{"compound": "diamond cubic Si", "space_group": "Fd-3m", "system": "Ga on Si's site next to In on Si's site, in its lowest form at each charge", "method": "HSE06", "remark": "the pair may not be bound; a charge isn't stable at this strain", "transition level above the valence band top at -2% biaxial strain in the (001) plane in the most favourable orientation (-1/-2) [eV]": 1.022, "transition level above the valence band top at +2% biaxial strain in the (001) plane in the most favourable orientation (-1/-2) [eV]": 0.957, "transition level above the valence band top at -1% strain under uniaxial stress along [110] in the most favourable orientation (-1/-2) [eV]": 1.060, "transition level above the valence band top at +1% strain under uniaxial stress along [110] in the most favourable orientation (-1/-2) [eV]": 1.091}